Computed values

DFT (LDA) run on Cs3Au2I [Immm] (remark: doubtful) finished: hole mass (harmonic mean over directions) = 0.783 m_e
LDA+SOC run on LiScSTe [P3m1] finished: hole mass (harmonic mean over directions) = 0.236 m_e
r2SCAN+D3(BJ) run on MgPtO3 [R3c] finished: hole mass (harmonic mean over directions) = 1.692 m_e
DFT-PBEsol run on BeCd4Se3Te2 [Imm2] finished: hole mass (harmonic mean over directions) = 0.167 m_e, shear modulus (Hill average) = 17.40 GPa, Young's modulus (Hill average) = 46.85 GPa, Poisson's ratio (Hill average) = 0.346, longitudinal speed of sound in a polycrystal = 3.617 km/s
MVS run on Au2InAlS2Se2 [C2] finished: hole mass (harmonic mean over directions) = 1.127 m_e
DFT-PBEsol run on NaSrP [P4/nmm] finished: hole mass (harmonic mean over directions) = 0.174 m_e, shear modulus (Hill average) = 11.13 GPa, Young's modulus (Hill average) = 29.25 GPa, elastic constant C11 = 62.46 GPa, elastic constant C12 = 1.69 GPa
DFT-PBEsol run on Rb2AuCuSe2 [C2/m] finished: hole mass (harmonic mean over directions) = 0.381 m_e, shear modulus (Hill average) = 6.88 GPa, Young's modulus (Hill average) = 18.12 GPa, Poisson's ratio (Hill average) = 0.317, longitudinal speed of sound in a polycrystal = 2.297 km/s
DFT-HSE06 run on K2SbO3F [I4mm] finished: hole mass (harmonic mean over directions) = 1.300 m_e
HLE17 run on PbZn3S4 [P-43m] finished: hole mass (harmonic mean over directions) = 1.111 m_e
DFT-PBEsol run on InMgF3 [Pm-3m] finished: hole mass (harmonic mean over directions) = 1.395 m_e, shear modulus (Hill average) = 36.32 GPa, Young's modulus (Hill average) = 94.00 GPa, elastic constant C11 = 119.9 GPa, elastic constant C12 = 54.18 GPa
DFT (LDA) run on AgBiSF2 [Cmcm] (remark: doubtful: it relaxed to a cell whose proportions differ from the given one's by over 8%) finished: hole mass (harmonic mean over directions) = 1.451 m_e
DFT-PBEsol run on LiRuAs2O6 [R3] (remark: not the ground state; doubtful: the gap is so narrow that the bands may be inverted) finished: hole mass (harmonic mean over directions) = 5.741 m_e
DFT-r2SCAN run on CaHe2TiF6 [Fm-3m] (remark: doubtful) finished: hole mass (harmonic mean over directions) = 4.639 m_e
DFT (LDA) run on TiSiO4 [I-4m2] (remark: doubtful) finished: hole mass (harmonic mean over directions) = 3.817 m_e
AM05+U run on Sr2Zn2Sb2O [P6_3/mmc] finished: hole mass (harmonic mean over directions) = 0.136 m_e
DFT-r2SCAN run on Sr3CaSe8 [P2] finished: hole mass (harmonic mean over directions) = 1.018 m_e, energy of mixing from SrSe2 and CaSe2 in the C2/c structure = 3.850 meV/atom